DFT results

r2SCAN meta-GGA predicts that MoCoGe (Pnma, No. 62) has a density of states within about 0.4 eV of the Fermi energy of 0.857 states/eV per atom. AM05 gives the Ta$_\text{Hf}$ defect in Cu$_{2}$HfP$_{2}$ (P-3m1, No. 164) (site fraction 1/6) a density of states within about 0.4 eV of the Fermi energy of 0.228 states/eV per atom.